Formula	Symmetry	System	Theory	Result
Sr2AgCuO4	P4/mmm, No. 123	-	WC	calculated band gap 0.0 eV
InAlSe2	C2/c, No. 15	(0 0 1)-oriented surface, thickness t = 22.1 Å	HSE	ionization potential 5.1 eV